{"formula": "Pd3AgCu3AuIn4", "sg": "P3m1", "xc": "r2SCAN", "DOS within ~0.4 eV of EF [states/eV per atom]": 0.311}
{"formula": "barium cobalt tantalum oxide Ba3CoTa2O9", "sg": "P-3m1", "case": "substitutional tin impurity at the tantalum site, 1 of 4 replaced", "xc": "PBEsol", "remark": "doubtful: two programs disagree under PBEsol", "DOS within ~0.4 eV of EF [states/eV per atom]": 0.266, "degree of spin polarisation around EF [%]": -90.36, "total spin magnetic moment of the cell [μ_B]": 7}
{"formula": "hafnium rhodium nickel boride Hf3Rh3Ni2B", "sg": "P-62m", "case": "neutral hafnium on the rhodium site, simulation box of 27 atoms", "xc": "LDA", "DOS within ~0.4 eV of EF [states/eV per atom]": 0.473}
{"formula": "Pt-Pd-Au compound Pt9Pd2Au", "sg": "P4/mmm", "xc": "HSE06", "DOS within ~0.4 eV of EF [states/eV per atom]": 1.059}